Calculated properties

| Crystal | Symmetry | System | Functional | Theoretical bandgap [eV] |
|---|---|---|---|---|
| Fe<sub>5</sub>Co<sub>4</sub>Ge (100) surface | C2/m | 11.5 Å film | r2SCAN | 0.00 |
| RhCo (001) surface | C2/m | 12.9 Å film | r2SCAN | 0.00 |
| Hf3TaS2Se6 | P2/m | sheet, 2 layers | r2SCAN+D3(BJ) | 0.00 |
| FeCo3Pd2 | P3m1 | (11-20) surface, 6.5 Å film | HSE06 | 0.00 |